## Sn2GeSi [P-4m2], -1% biaxial strain in the (001) plane
MACE-MPA-0 (machine-learned potential) results
elastic strain energy: 1.308 meV/atom
mean in-plane stress σ∥ (positive = tensile): -0.751 GPa